Calculated properties

Formula  Symmetry  Case  Functional  Result  experiment
CdHg3Se2STe  #8  -  DFT-r2SCAN  length of lattice vector a 8.796 angstrom; lattice parameter b 8.767 angstrom; lattice constant c 6.204 angstrom; D_calc 7.163 g/cm3; mean nearest-neighbor separation 2.632 angstrom; lattice angle β of the conventional cell 90.11 degrees  -
HfTi2SiC4  #156  -  DFT-PBEsol  single-crystal elastic constant C33 207.9 GPa; single-crystal elastic constant C44 49.72 GPa; Poisson's ratio from the Hill-averaged bulk and shear moduli 0.352; v_L (polycrystal) 6.588 km/s; polycrystalline transverse sound velocity 3.149 km/s; Debye temperature Θ_D from the average sound velocity 450.9 K  -
Ag2Ni3Sn2  R-3m  -  r²SCAN+rVV10  ΔE_f 0.0 eV atom⁻¹  -
TaCr2  #227  ε_[111] = -2%, uniaxial  DFT-PBEsol  density of electronic states g(E) within roughly 0.2 eV on either side of the Fermi level 1.001 states/eV per atom; strain energy 4.016 meV/atom; applied uniaxial stress (σ > 0 for tension) -4.891 GPa  -
CsAcSeTe  #160  ε_[0001] = -0.8%, uniaxial  DFT-r2SCAN  mean atomic volume 43 Å³/atom  -
TaSiGe  #153  -  BEEF-vdW  mean atomic volume 15 Å³/atom  -
La2W4SiGe3C2  #107  uniaxially strained by +1.6% along [110], zero transverse strain  DFT-HSE06  computed VBM–CBM gap 0.0 eV  -
InGa2Al2P5  #119  with the lattice vectors of InGa2Al2As5  MS-B86bl  computed VBM–CBM gap 1.3 eV  -
CrB-type YGe  #63  strained +1.2% in shear between [010] and [100]  WC  computed VBM–CBM gap 0.0 eV  unstrained YGe (Cmcm): band gap 0 eV (metallic, no gap)
CaSnP2O8  #12  -  DFT-PBEsol  Debye temperature Θ_D from the average sound velocity 508.2 K  -
AgGa3  P4/mmm  -  DFT-HSE06  single-crystal elastic constant C33 112.1 GPa; single-crystal elastic constant C44 3.81 GPa; Poisson's ratio from the Hill-averaged bulk and shear moduli 0.415; v_L (polycrystal) 3.273 km/s; polycrystalline transverse sound velocity 1.244 km/s; Debye temperature Θ_D from the average sound velocity 161.0 K  -
ordered AlP0.25Sb0.75  #38  -  DFT-r2SCAN  ΔE_f -0.3 eV atom⁻¹  -